According to hybrid DFT (HSE06), the (100) surface plane of Ta4Co5 (space group I4/mmm, tetragonal) (8.0 Å thick) (remark: doubtful: it includes the strain energy of another functional's geometry) has a specific surface energy of 3.25 J/m2.
At the DFT (r2SCAN) level, the (10-10) surface plane of In2AlPAs2 (space group P-3m1, trigonal) (6.7 Å thick) shows a N(E) within ~0.2 eV of EF of 0.175 states/eV per atom.
According to rVV10, a two-dimensional crystal of Hf2SeTe3 (space group Pm, monoclinic) (2-layer) has a N(E) within ~0.2 eV of EF of 0.190 states/eV per atom.
At the r2SCAN+D3(BJ) level, TiPd2Zn (space group I4/mmm) shows a formation energy from the elements of -0.65 eV per atom.
At the DFT (PBEsol) level, a neutral Cs monovacancy in dicesium sodium yttrium hexachloride (space group Fm-3m, cubic) (cell size N_atoms = 30) shows a mean radial shift ⟨Δr⟩ of the defect's first neighbours (negative if inward) of 0.091 Å and a maximum atomic displacement in the host lattice of 0.214 Å.
According to r2SCAN+D3(BJ), I substituting for Te in Na5CuO2Te (space group P4/mmm) (1 in 4) has a substitutional energy of 0.37 eV.
According to DFT-LDA, Fe on the Mn site (site 1 of 2) in MgMn5O8 (space group I-4m2, tetragonal) (sublattice concentration 1/10) (remark: not the ground state; doubtful: the moment doesn't fit the electron count, so bands are partly filled on this k-mesh) has a total magnetic moment per cell of 40.67 μB and a largest local magnetic moment (spin contribution) of 4.405 μB.
According to AM05, Ta3NbC4 (space group R-3m) has a N(E) within ~0.4 eV of EF of 0.329 states/eV per atom.
According to DFT (PBEsol), BaAl4O7 (space group Pmn21, orthorhombic) has a bulk modulus of 38 GPa.
At the DFT-LDA level, TaWMo2Se8 (space group Cm, monoclinic) shows a N(E) within ~0.4 eV of EF of 0.317 states/eV per atom.
At the DFT (PBEsol) level, L10 FeNi shows a net spin moment of 1.57 Bohr magnetons per atom. In the lab, Fe0.5Ni0.5 (alloy, Fm-3m) shows a saturation moment per atom of 1.56 μB (single crystal, 300 K, disordered, volume magnetization).
According to hybrid DFT (HSE06), RuOs3Te4Se4 (space group C2/m) (remark: doubtful: it includes the strain energy of another functional's geometry) has a ΔH_mix relative to OsTeSe (P2/m) and RuTeSe (P2/m) of -0.504 meV atom⁻¹.
At the r2SCAN+SOC level, Pb on the Ga site in La2GaAl5 (space group Amm2, orthorhombic) (sublattice concentration 1/4) (remark: doubtful) shows a substitutional energy of 0.64 eV.
At the DFT (PBEsol) level, a neutral Pt monovacancy (5-fold site) in Ba2Pt3AuGa4 (space group P-4m2, tetragonal) (cell size N_atoms = 30) shows a N(E) within ~0.4 eV of EF of 0.536 states/eV per atom.
At the DFT (r2SCAN) level, the (001) surface plane of Au5Ag2 (space group C2/c, monoclinic) (3.7 Å thick) shows a specific surface energy of 1.08 J/m2.
At the vdW-DF-cx level, Zr6MnInBi (space group P-6, hexagonal) (remark: doubtful: it includes the strain energy of another functional's geometry) shows a formation energy from the elements of -0.27 eV per atom.
At the DFT (r2SCAN) level, O substituting for N (site 2 of 4) in Sc5GaN6 (space group Pmmm) (1 in 24) shows an a of 3.153 Å, a b-axis lattice constant of 4.472 Å, a unit-cell parameter c of 9.428 Å, an average distance from the dopant site to its 6 nearest neighbors of 2.291 Å and a volumetric strain based on volume per atom of -0.010 %.
At the BEEF-vdW level, a (110) film of SrLa4Ag5 (about 8 Å thick, with Zn for the outermost Ag) shows a N(E) within ~0.2 eV of EF of 1.285 states/eV per atom.
At the hybrid DFT (HSE06) level, the (10-10) surface plane of NiGaF6 (space group R-3, rhombohedral) (4.2 Å thick) (remark: doubtful: this k-mesh is coarse for a metal) shows an ionization potential of 11.43 eV.
At the DFT (r2SCAN) level, the (100) surface of MnZn2N3 (space group Cmc21) (14.1 Å film) (remark: not the ground state) shows a net spin moment of 0.33 Bohr magnetons per atom.
According to r2SCAN+D3(BJ), a two-dimensional crystal of PdV2Te6 (space group C2/m, monoclinic) (2-layer) has a cleavage energy Ecl of 0.50 J/m2.
According to hybrid DFT (HSE06), a (11-20) film of AgInSe2 (about 9 Å thick (on the ordered crystal's own axes), with Te for the outermost Se) has an ionization potential of 5.81 eV.
At the DFT-LDA level, the (10-10) surface plane of Ti5Si (space group R32, rhombohedral) (5.7 Å thick) (remark: doubtful: it includes the strain energy of another functional's geometry) shows a specific surface energy of 2.37 J/m2.
At the HSE12s level, LaAuO (space group P4/nmm) shows a calculated smallest valence-to-conduction band gap at the same k-point of 0.717 eV.